Simulation summary

Formula & Space group & Theory & Volume [Å³ per atom] \\
\hline
CaAgSbTe$_3$ & P2$_1$/m & r²SCAN+rVV10 & 30 \\